First-principles data

At the transition-state theory on HSE06-D3(BJ)//r²SCAN+rVV10 with a ωB97M-V cluster correction level, the reaction N-H* + ZrCp(NMe2)3 → N-Zr(C5H5)(NMe2)2* + HNMe2 (first ligand exchange) on α-cristobalite SiO<sub>2</sub>(101) surface with 4.9 NH<sub>2</sub>/nm² (1.63 nm² cell) (remark: r2SCAN+rVV10 missed its lab check on barriers; the surface is metastable, as it has a lower form) shows a log10 of the first-order rate constant in s⁻¹ for barrier crossing from the adsorbed state at 100 °C of 6.7, a log10 of the first-order rate constant in s⁻¹ for barrier crossing from the adsorbed state at 200 °C of 7.9, a log10 of the first-order rate constant in s⁻¹ for barrier crossing from the adsorbed state at 300 °C of 8.6 and a log10 of the first-order rate constant in s⁻¹ for barrier crossing from the adsorbed state at 400 °C of 9.2.
At the transition-state theory on r²SCAN+rVV10 level, the reaction Si-H* + Si3H8 → Si-SiH2(SiH3)* + SiH4 (ligand exchange on a hydrogen-ended surface) on dimerized silicon (100)-(2×1) with one Si–H bond per dimer atom (1.18 nm² cell) (remark: not checked against measurements) shows a log10 of the first-order rate constant in s⁻¹ for barrier crossing from the adsorbed state at 300 °C of -7.4 and a log10 of the first-order rate constant in s⁻¹ for barrier crossing from the adsorbed state at 400 °C of -4.6.
At the transition-state theory on r²SCAN+rVV10 level, the reaction N-GaMe2* + NH3 + NH3 → N-GaMe(NH2)* + CH4 + NH3 (co-reactant's ligand exchange; following N-H* + GaMe3 → N-GaMe2* + CH4; the grafted Ga is bonded to one N and one NH2 of the surface) on (0001) surface of β-Si<sub>3</sub>N<sub>4</sub> covered with NH<sub>2</sub> (6.0 nm⁻²) and NH (6.0 nm⁻²) (1.50 nm² cell) (remark: this method missed its lab check on barriers) shows a log10 of the first-order rate constant in s⁻¹ for barrier crossing from the adsorbed state at 100 °C of -10.7, a log10 of the first-order rate constant in s⁻¹ for barrier crossing from the adsorbed state at 200 °C of -6.1, a log10 of the first-order rate constant in s⁻¹ for barrier crossing from the adsorbed state at 300 °C of -3.2 and a log10 of the first-order rate constant in s⁻¹ for barrier crossing from the adsorbed state at 400 °C of -1.1.